α-cristobalite SiO₂(101) slab with single (Q3) silanols at a coverage of 4.9 nm⁻², Sb atom (in C6H18SbSi2Zn; bonded to Zn and 2 Si) of the adsorbed product of the step O-ZnCl* + Sb(SiMe3)3 → O-Zn(Sb(SiMe3)2)* + SiMe3Cl (earlier: ZnCl2 binds at O-H and loses Cl as HCl), coverage 0.61 per nm²; PBEsol ΔSCF on r2SCAN+rVV10 geometries (remark: not checked against measurements; the product may have lower forms); core-level Sb 3d5/2 binding-energy shift (relative to Sb bonded to 3 Si in gaseous Sb(SiMe3)3): 0.27 eV